{"compound": "RuAlSr2O6", "space_group": "Fm-3m", "system": "bands: r2scan", "method": "r²SCAN", "frontier d-band width W [eV]": 1.35, "largest hopping integral in the frontier d bands [eV]": 0.152, "dimensionality of the strong-hopping network": 3, "on-site energy spread within the frontier d manifold [eV]": 0.00}
{"compound": "Sn2Zn3Ag3S6", "space_group": "I-43m", "method": "r²SCAN+rVV10", "net magnetic moment μ [μB/atom]": 0.00}
{"compound": "GaSc2O4", "space_group": "R3m", "method": "r²SCAN", "mean atomic volume [Å³ per atom]": 13.4}
{"compound": "TiIrCu2", "space_group": "P4/nmm", "method": "r²SCAN", "density [g/cc]": 11.42, "cohesive energy (E_coh) [eV atom⁻¹]": 5.30, "DOS at the Fermi level [per eV per atom]": 0.50}